DFT results

When YAgS2 (R-3m) is calculated with r2SCAN+rVV10, the magnetic moment is 0.00 μB per atom.
When RbCl5 (P6_3/mmc) is calculated with r2SCAN+rVV10, the magnetic moment is 0.00 μB per atom.
When Ga(NH3)H3 (P2_1/m) is calculated with HSE06+D3, the magnetic moment is 0.00 μB per atom.
We ran r2SCAN+rVV10 on K2AgVSe4 (Fddd) and found that its magnetic moment is 0.00 μB per atom.
When K2ScReO6 (Fm-3m) is calculated with r2SCAN meta-GGA, the magnetic moment is 0.00 μB per atom.
When NbOsSi (Pnma) is calculated with r2SCAN meta-GGA, the magnetic moment is 0.00 μB per atom.
We ran GGA-PBEsol on ScPdAl5 (P4/mmm) and found that its magnetic moment is 0.00 μB per atom.
When CaY2Te3 (P-3m1) is calculated with r2SCAN+rVV10, the magnetic moment is 0.00 μB per atom.
When MgPd2Cd2 (I4/mmm) is calculated with GGA-PBEsol, the magnetic moment is 0.00 μB per atom.
When LaRu2Ga2C (P4/mmm) is calculated with r2SCAN meta-GGA, the magnetic moment is 0.00 μB per atom.
When Mn2As (P4/nmm) is calculated with r2SCAN+rVV10 (remark: the magnetic order is undecided), the magnetic moment is 0.33 μB per atom.
We ran r2SCAN+U on Mn2O3 (C2/c) and found that its magnetic moment is 0.00 μB per atom.